DFT results

HSE06 ΔSCF on r2SCAN+rVV10 geometries predicts that an N atom (bonded to 2 C and Zr, and to Si of the surface; one of 2 alike) of intact adsorbed Zr(NMe2)4 on bare Si(100), with buckled dimers (p(2×2)) (coverage 0.85 per nm²) (remark: not checked against measurements) has a N 1s BE shift vs. N bonded to 2 C and Zr in TDMAZ vapor of 1.41 eV. RPBE on rescaled rev-vdW-DF2 geometries predicts that the As_Si defect 3.0 Å beneath the Co/Si-terminated (100) surface of CoSi (remark: the same calculation in rev-vdW-DF2 missed its lab check on pure metals) has an impurity segregation energy, E(this site) − E(same site type 4.4 Å deep) of -0.09 eV. RPBE predicts that Cu_6 on TiN(111):O, with O in all sites of the next N layer (prior to any reaction with the substrate) (remark: the same calculation in r2SCAN+rVV10 missed its lab check; an idealized termination; the flat form isn't level) has an energy of the heaped or upright form less the flat-lying form of -1.20 eV. vdW-DF2 predicts that adsorbed Cl2 on bare Cu(111) (coverage 1.14 per nm², reacted: split into 2 × Cl (on Cu), 1 Cl-Cl bond opened) has a shortest bond length between an Cl atom of the adsorbate and an Cu atom of the surface of 2.47 Å. optB88-vdW on rev-vdW-DF2 geometries predicts that an ordered monolayer of the amine C10H6F17N (R-NH2 → RNH2*, R = 1H,1H,2H,2H-perfluorodecyl) on bare α-Al2O3(0001) (2.04 molecules per nm², 2 per cell) (remark: this kind of calculation missed its lab check; such changes were mostly too negative) has a work function change upon coating (vacuum level shift, no band bending) of -0.87 eV. HSE06 on r2SCAN geometries predicts that an O atom (bonded to 2 Ga and 1 Zn; 2.71 Å from the defect) at an O vacancy (charge 0; the missing O was bonded to 1 Ga and 3 Zn; nearest metals Ga at 1.5 Å, Zn at 1.5 Å, Zn at 2.6 Å, Zn at 2.7 Å and Ga at 3.6 Å) in amorphous InGaZnO4 (remark: such values missed their lab check; a learned potential made the glass) has a ¹⁷O quadrupole coupling C_Q (eQV_zz/h) of 5.94 MHz. HSE06 on r2SCAN geometries gives an O atom (bonded to 1 In, 1 Ga and 1 Zn; 2.58 Å from the defect) at an O vacancy (charge 0; the missing O was bonded to 2 Ga and 1 Zn; nearest metals Ga at 1.3 Å, Ga at 1.3 Å, Zn at 3.0 Å, Zn at 3.0 Å and Zn at 3.5 Å) in amorphous In-Ga-Zn-O (In:Ga:Zn = 1:3:6) (remark: such values missed their lab check; a learned potential made the glass; includes a lasting rearrangement of the glass) a ¹⁷O quadrupole coupling C_Q (eQV_zz/h) of 4.67 MHz. LAK on r2SCAN geometries predicts that a Ga atom (neighbours O at 1.79, 1.80 and 1.89 Å; nearest metal Ga at 2.91 Å; 1.62 Å from the defect) at an O vacancy (charge +1; the missing O was bonded to 2 Ga and 1 Zn; nearest metals Ga at 1.6 Å, Ga at 1.9 Å, Zn at 2.1 Å, Zn at 3.8 Å and Ga at 3.8 Å) in amorphous In-Ga-Zn oxide (In:Ga:Zn = 1:3:2) (remark: a learned potential made the glass; this form is never the stable one in HSE06) has a s-channel spin population in the atom's projector augmented-wave sphere of 0.031 electrons, a spin-up minus spin-down p occupancy of the atom's PAW sphere of 0.056 electrons and a local d spin magnetization in the PAW sphere of 0.016 electrons. ωB97X-D3(BJ) gives the abstraction transition state of IrCl(CO)3(g) + H(g) → Ir(CO)3(g) + HCl(g) (via the spin-doublet route) a modulus of the imaginary frequency ω‡ of 535 cm^-1, an Ir···H separation in the additional bonding contact between the reactants of 1.85 Å, a MBO of the extra Ir–H bond between the two reactants of 0.32, a sum of Hirshfeld charges on the atoms of the first reactant of -0.06 e and a spin density summed over the first reactant's atoms of 0.93. r2SCAN+rVV10//rev-vdW-DF2 predicts that the reaction Ir(cyclo[CCH2CH2CHCHCH2CH2CH])* → Ir* + cyclo[CCH2CH2CHCHCH2CH2CH]* on Ir(111) precovered with 3.9 C per nm² (lateral cell area: 1.03 nm²) (remark: this method puts whole depositions too far uphill; the layer rearranges into a higher form than its reference, and a lower one may exist; the search may have missed a lower arrangement of the layer) has a reaction energy relative to isolated adsorbed species, without coadsorbate interactions of 1.58 eV. r2SCAN+rVV10 gives a (110) superlattice composed of the perovskites SrTiO3 and BaZrO3 (3 and 1 cation planes in turn, stress-free, space group Pmc21) (remark: not checked against measurements) an average Sr bond length of 2.767 Å, a minimum Sr bond distance d_min of 2.577 Å, an ECoN(Sr) of 11.1, a maximum strontium offset with respect to its site in the ideal structure of 0.18 Å, an average Ba bond length of 2.845 Å and a minimum Ba bond distance d_min of 2.749 Å. PBEsol ΔSCF on r2SCAN+rVV10 geometries predicts that a surface O atom (bonded to Si, and to Hf of the adsorbate; 0.4 Å below the adsorbate-free surface's top heavy atom) beside the adsorbed product of the step Hf-O-H* + AlMe3 → Hf-O-AlMe2* + CH4 (earlier: HfCl4 binds at O-H and loses Cl as HCl, then H2O replaces the grafted group's Cl with OH, releasing HCl (three times)) on α-cristobalite SiO2(101) with 4.9 Q³ silanols/nm² (θ = 0.61 nm⁻²) (remark: its lab check passed, but had no case like this; the product may have lower forms) has a BE(O 1s) relative to E_vac of the surface prior to adsorption (single-line experimental calibration) of 537.34 eV and a ΔEB(O 1s) relative to the substrate line of -0.60 eV.